DFT results

r²SCAN run on ZnNiAuSr (R3m, #160) finished: density of states within about 0.2 eV of the Fermi energy = 0.550 states/eV per atom, average electron speed at the Fermi level = 4.852 10⁵ m/s, unscreened plasma energy averaged over polarisation directions = 4.414 eV, Drude plasma frequency for light polarized in the basal plane = 5.136 eV, intraband plasma frequency ωp (E ∥ c) = 2.389 eV, directionally averaged resistivity–mean free path product = 14.49 10⁻¹⁶ Ω m²
GW (G0W0 from r2SCAN) run on GeTiO4 (Cc, #9), (100) in-plane biaxial strain of +1% (remark: doubtful: the step to a band edge, which was taken from another method's bands, may not hold here) finished: computed lowest direct band-gap energy E_dir = 7.024 eV
PET-OMat-S (machine-learned potential) run on NiIrMo2 (I4/mmm, #139) finished: cell volume per atom = 14.1 Å³/atom
r2SCAN+SOC run on Ga3AlLa2Ca2Si4 (Cm, #8) finished: computed electronic band gap = 0.00 eV